Calculated properties

At the r²SCAN level, Pca2₁ Hf0.5Zr0.5O2 with Si on 3.12% and Ce on 3.12% of the cation sites (unstressed, one Hf15Zr15SiCeO64 special quasi-random structure, single-domain, long axis labelled 1, positive 3 along the polarization relative to the fluorite parent phase) (remark: not checked against measurements) shows a piezo coefficient d33 of -1.3 pm/V, a piezo coefficient d31 of -3.6 pm/V, a piezo coefficient d32 of -2.5 pm/V, a piezo coefficient d15 of -2.4 pm/V, a piezo coefficient d24 of 8.7 pm/V and a d33,f (clamped film, along c) of -3.21 pm/V.

According to PBEsol, polar orthorhombic (Pca21) HfO2 with Mg on 3.12% of the cation sites and Nb on 6.25% of the cation sites (stress-free, one quasi-random Hf29Nb2MgO64 cell, single domain, axis 1 the long one and 3 along the polarization as counted from fluorite) (remark: not checked against measurements) has a piezo coefficient d33 of -2.0 pm/V, a piezo coefficient d31 of -3.3 pm/V, a piezo coefficient d32 of -1.9 pm/V, a piezo coefficient d15 of -2.9 pm/V, a piezo coefficient d24 of 8.0 pm/V and a d33,f (clamped film, along c) of -3.54 pm/V.

According to HSE06, Pca21-phase Hf0.5Zr0.5O2 doped with 6.25% Al and 3.12% Ti (cation-site basis) and containing 1.56% compensating O vacancies (O-site basis) (unstressed, one Zr15Hf14Al2TiO63 special quasi-random structure, single-domain, long axis labelled 1, positive 3 along the polarization relative to the fluorite parent phase) (remark: not checked against measurements; uncertain, as one strain is very soft) has a piezo coefficient d33 of -1.6 pm/V, a piezo coefficient d31 of -8.6 pm/V, a piezo coefficient d32 of -1.9 pm/V, a piezo coefficient d15 of -8.3 pm/V and a piezo coefficient d24 of 11.9 pm/V.

According to r2SCAN+rVV10, Pca2₁ ZrO2 with Sr on 6.25% and Ta on 12.5% of the cation sites (unstressed, one Zr26Ta4Sr2O64 special quasi-random structure, single-domain, long axis labelled 1, positive 3 along the polarization relative to the fluorite parent phase) (remark: not checked against measurements) has a piezo coefficient d33 of -1.1 pm/V, a piezo coefficient d31 of -4.8 pm/V, a piezo coefficient d32 of -4.0 pm/V, a piezo coefficient d15 of -2.3 pm/V, a piezo coefficient d24 of 12.5 pm/V and a d33,f (clamped film, along c) of -3.75 pm/V.

According to r²SCAN, o-ZrO2 (Pca2_1) anion-codoped with N (1.56% of the anion sites) and H (1.56% of the anion sites) (cell and ions relaxed to zero stress, Zr32O62NH cell, single-domain state, 1 along the long axis, 3 along P measured from the fluorite phase) (remark: not checked against measurements) has a piezo coefficient d33 of -1.3 pm/V, a piezo coefficient d31 of -3.5 pm/V, a piezo coefficient d32 of -3.0 pm/V, a piezo coefficient d15 of -3.4 pm/V, a piezo coefficient d24 of 8.2 pm/V and a d33,f (clamped film, along c) of -3.30 pm/V.

At the r²SCAN level, polar orthorhombic (space group No. 29) HfO2 with Ca on 3.12% of cation sites, compensating V_O on 1.56% and uncompensated V_O on 3.12% of O sites (unstressed, one Hf31CaO61 special quasi-random structure, single-domain, long axis labelled 1, positive 3 along the polarization relative to the fluorite parent phase) (remark: not checked against measurements) shows a piezo coefficient d33 of -2.1 pm/V, a piezo coefficient d31 of -2.8 pm/V, a piezo coefficient d32 of -1.7 pm/V, a piezo coefficient d15 of -3.1 pm/V, a piezo coefficient d24 of 6.2 pm/V and a d33,f (clamped film, along c) of -3.51 pm/V.

At the PBEsol level, La- and H-doped o-ZrO2 (Pca2₁), La on 3.12% of cation sites and H on 1.56% of anion sites (unstressed, one Zr31LaO63H special quasi-random structure, single-domain, long axis labelled 1, positive 3 along the polarization relative to the fluorite parent phase) (remark: not checked against measurements) shows a piezo coefficient d33 of -2.6 pm/V, a piezo coefficient d31 of -2.5 pm/V, a piezo coefficient d32 of -2.9 pm/V, a piezo coefficient d15 of -3.2 pm/V, a piezo coefficient d24 of 9.1 pm/V and a d33,f (clamped film, along c) of -4.42 pm/V.

According to LDA, polar orthorhombic (Pca21) Hf0.5Zr0.5O2 with Y on 3.12% of the cation sites and F on 1.56% of the anion sites (stress-free, one quasi-random Zr16Hf15YO63F cell, single domain, axis 1 the long one and 3 along the polarization as counted from fluorite) (remark: not checked against measurements) has a piezo coefficient d33 of -3.0 pm/V, a piezo coefficient d31 of -1.0 pm/V, a piezo coefficient d32 of -2.3 pm/V, a piezo coefficient d15 of -1.7 pm/V, a piezo coefficient d24 of 8.2 pm/V and a d33,f (clamped film, along c) of -4.13 pm/V.

According to r2SCAN+rVV10, Pca2₁ Hf0.5Zr0.5O2 with Ba on 6.25% and W on 6.25% of the cation sites (unstressed, one Hf14Zr14Ba2W2O64 special quasi-random structure, single-domain, long axis labelled 1, positive 3 along the polarization relative to the fluorite parent phase) (remark: not checked against measurements; uncertain, as one strain is very soft) has a piezo coefficient d33 of -4.1 pm/V, a piezo coefficient d31 of -11.1 pm/V, a piezo coefficient d32 of -1.8 pm/V, a piezo coefficient d15 of -7.1 pm/V and a piezo coefficient d24 of 11.0 pm/V.

According to HSE06, Hf,C-codoped wurtzite Al0.67Sc0.33N with 8.33% of the cation sites occupied by Hf and 8.33% of the anion sites by C (fully relaxed, single Al28Sc16Hf4C4N44 SQS, single domain) (remark: the same calculation in r2SCAN+rVV10 missed its lab check) has a piezo coefficient d33 of 34.7 pm/V, a piezo coefficient d31 of -11.9 pm/V, a piezo coefficient d15 of -1.5 pm/V and a d33,f (clamped film, along c) of 17.05 pm/V.

According to LDA, wurtzite Zn0.67Mg0.33O with gallium substituted on 4.17% of cation sites and a compensating cation-vacancy concentration of 2.08% of cation sites (fully relaxed, single Zn29Mg16Ga2O48 SQS, single domain) (remark: the same calculation in r2SCAN+rVV10 missed its lab check) has a piezo coefficient d33 of 16.5 pm/V, a piezo coefficient d31 of -7.4 pm/V, a piezo coefficient d15 of -11.6 pm/V and a d33,f (clamped film, along c) of 8.10 pm/V.

According to r2SCAN+rVV10, polar orthorhombic (Pca21) HfO2 with La on 6.25% of the cation sites and V on 6.25% of the cation sites (stress-free, one quasi-random Hf28La2V2O64 cell, single domain, axis 1 the long one and 3 along the polarization as counted from fluorite) (remark: not checked against measurements; uncertain, as one strain is very soft; functionals disagree widely) has a piezo coefficient d33 of -1.7 pm/V.

At the r2SCAN+rVV10 level, polar orthorhombic (space group No. 29) ZrO2 with Mg on 3.12% of cation sites, compensating V_O on 1.56% and uncompensated V_O on 3.12% of O sites (unstressed, one Zr31MgO61 special quasi-random structure, single-domain, long axis labelled 1, positive 3 along the polarization relative to the fluorite parent phase) (remark: not checked against measurements; functionals disagree widely) shows a piezo coefficient d33 of -3.3 pm/V and a d33,f (clamped film, along c) of -4.26 pm/V.

At the HSE06 level, Ti-doped polar orthorhombic Hf0.25Zr0.75O2 (Pca2₁) with Ti on 6.25% of cation sites (unstressed, one Zr23Hf7Ti2O64 special quasi-random structure, single-domain, long axis labelled 1, positive 3 along the polarization relative to the fluorite parent phase) (remark: not checked against measurements) shows a piezo coefficient d33 of -2.2 pm/V, a piezo coefficient d31 of -9.3 pm/V, a piezo coefficient d32 of -2.5 pm/V, a piezo coefficient d15 of -8.0 pm/V, a piezo coefficient d24 of 6.6 pm/V and a d33,f (clamped film, along c) of -4.55 pm/V.

According to LDA, Pca2₁ Hf0.5Zr0.5O2 with Ca on 3.12% and W on 3.12% of the cation sites (unstressed, one Hf15Zr15CaWO64 special quasi-random structure, single-domain, long axis labelled 1, positive 3 along the polarization relative to the fluorite parent phase) (remark: not checked against measurements) has a piezo coefficient d33 of -3.0 pm/V, a piezo coefficient d31 of -1.9 pm/V, a piezo coefficient d32 of -2.1 pm/V, a piezo coefficient d15 of -2.0 pm/V, a piezo coefficient d24 of 8.4 pm/V and a d33,f (clamped film, along c) of -4.39 pm/V.

According to r²SCAN, La- and H-doped o-Hf0.5Zr0.5O2 (Pca2₁), La on 3.12% of cation sites and H on 1.56% of anion sites (unstressed, one Zr16Hf15LaO63H special quasi-random structure, single-domain, long axis labelled 1, positive 3 along the polarization relative to the fluorite parent phase) (remark: not checked against measurements) has a piezo coefficient d33 of -1.9 pm/V, a piezo coefficient d31 of -4.0 pm/V, a piezo coefficient d32 of -2.2 pm/V, a piezo coefficient d15 of -3.7 pm/V, a piezo coefficient d24 of 7.1 pm/V and a d33,f (clamped film, along c) of -3.69 pm/V.